O_i in a-InGaZnO4 (at a site where it rests at charge 0 as a peroxide ion, with O bonded to Zn at 2.05 Å, Ga at 2.07 Å, and O bonded to Ga at 1.95 Å, Zn at 2.10 Å, In at 2.28 Å) was studied in HISS (remark: a learned potential made the glass; not checked against measurements, and a related check on crystals missed; a single hole may be bound too weakly; one site in one model), where its transition level below conduction band (0/-1) equals 1.58 eV, its transition level below conduction band (-1/-2) equals 1.55 eV, its transition level above valence band (0/-1) equals 1.67 eV and its transition level above valence band (-1/-2) equals 1.70 eV.